First-principles data

- aqueous-phase attack of the OH⁻ ion that cleaves the Si–N bond of Si(NH$_2$)$_2$(OH)-NHSiH$_3$ (a cluster representing silicon nitride), 2 further explicit waters, etchant at 1 mol/L, associative path: ωB97M-V/C-PCM//B3LYP-D4 (remark: this method missed its lab check; the change with temperature is unreliable; ωB97M-V's Si-N barriers are far below those from measured etch rates) per-bond log10 TST rate (rate in s⁻¹) for 1 M etchant at T = 80 °C 3.8
- aqueous cleavage of the Sn-O bond of Sn(OH)3-OSn(OH)2CH3 (a cluster model of a tin-oxo resist) by acid hydrolysis with H3O⁺, 3 further explicit waters, etchant at 1 mol/L, hydrolysis: r2SCAN-D4/SMD//B3LYP-D4 (remark: this method missed its lab check; the change with temperature is unreliable; the metal has fewer neighbors than in many solids, so may react far more easily than its film; the metal may hold too few waters; ωB97M-V's barriers on metals are below measured ones; forms with a further bridge, which can be much lower, were left out) per-bond log10 TST rate (rate in s⁻¹) for 1 M etchant at T = 80 °C 7.9, per-bond log10 TST rate (rate in s⁻¹) for 1 M etchant at T = 160 °C 8.6